Simulation summary

[r²SCAN+U+rVV10] VO(SO4)·3H2O (space group P2_1/c, No. 14): mean V spin magnetic moment including the spin polarization it induces = 1 Bohr magnetons
[r²SCAN+U] CaNi2O4 (space group Pbcm): mean Ni spin magnetic moment including the spin polarization it induces = 1 Bohr magnetons
[DFT-r2SCAN] F2 Fe1 Se2 (space group Cmmm, No. 65): mean Fe spin magnetic moment including the spin polarization it induces = 4.11 Bohr magnetons
[DFT-r2SCAN] Ga1 Te4 V2 (space group C2/m, No. 12): mean V spin magnetic moment including the spin polarization it induces = 2.07 Bohr magnetons
[DFT-r2SCAN] Mn2Pd3O8 (space group C2/m): mean Mn spin magnetic moment including the spin polarization it induces = 4.9 Bohr magnetons
[r²SCAN+U] CoFeSbO6 (space group P-31c): mean Co spin magnetic moment including the spin polarization it induces = 1 Bohr magnetons, mean Fe spin magnetic moment including the spin polarization it induces = 5 Bohr magnetons
[r²SCAN+U] NaCr2Cl6 (space group C2/m): mean Cr spin magnetic moment including the spin polarization it induces = 3.5 Bohr magnetons
[r²SCAN+U] Mo1 Ni1 O6 Sr2 (space group I4/m, No. 87): mean Ni spin magnetic moment including the spin polarization it induces = 2 Bohr magnetons
[DFT-r2SCAN] Ag1 O4 Se1 (space group C2/c, No. 15): mean Ag spin magnetic moment including the spin polarization it induces = 1 Bohr magnetons
[DFT-r2SCAN] Ca1 O6 Pt1 Rh1 (space group P-31c, No. 163): mean Pt spin magnetic moment including the spin polarization it induces = 0.66 Bohr magnetons, mean Rh spin magnetic moment including the spin polarization it induces = 2.33 Bohr magnetons
[r²SCAN+rVV10] Na3IrCl7 (space group Cm): mean Ir spin magnetic moment including the spin polarization it induces = 1 Bohr magnetons
[DFT-r2SCAN] double perovskite Sr2InReO6: mean Re spin magnetic moment including the spin polarization it induces = 2 Bohr magnetons
[DFT-r2SCAN] stannite-type Cu2CoSnS4: mean Co spin magnetic moment including the spin polarization it induces = 2.92 Bohr magnetons
[r²SCAN+U+rVV10] K2MoBr5Cl (space group C2): mean Mo spin magnetic moment including the spin polarization it induces = 2 Bohr magnetons
[r²SCAN+U] Cu1 H6 N2 O6 V2 (space group P2/c, No. 13): mean Cu spin magnetic moment including the spin polarization it induces = 1 Bohr magnetons
[DFT-r2SCAN] Al2 C1 Fe2 Y2 (space group C2/m, No. 12): mean Fe spin magnetic moment including the spin polarization it induces = 2.15 Bohr magnetons
[DFT-r2SCAN] K4NaMn3Br12 (space group Im-3m): mean Mn spin magnetic moment including the spin polarization it induces = 4.66 Bohr magnetons
[DFT-r2SCAN] ZrCoAu (space group Cmcm): mean Co spin magnetic moment including the spin polarization it induces = 0.93 Bohr magnetons
[DFT-r2SCAN] AgNiPdO4 (space group Imma): mean Ni spin magnetic moment including the spin polarization it induces = 1 Bohr magnetons
[r²SCAN+U+rVV10] Br4 Cu1 Na1 Rb1 (space group P-1, No. 2): mean Cu spin magnetic moment including the spin polarization it induces = 1 Bohr magnetons
[r²SCAN+U+rVV10] Mn3 O8 Pt1 (space group R-3m, No. 166): mean Mn spin magnetic moment including the spin polarization it induces = 3 Bohr magnetons
[DFT-r2SCAN] Ge1 S8 V4 (space group I-4m2, No. 119) (remark: With all its spins parallel, the crystal lies 41 meV per spin above this order in r2SCAN, which is far more than in the model. So its spins don't follow the model, and none of these values can be relied on): mean V spin magnetic moment including the spin polarization it induces = 1.55 Bohr magnetons
[DFT-r2SCAN] Ca5 Mn1 P4 (space group Cm, No. 8): mean Mn spin magnetic moment including the spin polarization it induces = 4.82 Bohr magnetons
[r²SCAN+U+rVV10] F6 Fe1 Sn2 (space group P-1, No. 2): mean Fe spin magnetic moment including the spin polarization it induces = 4 Bohr magnetons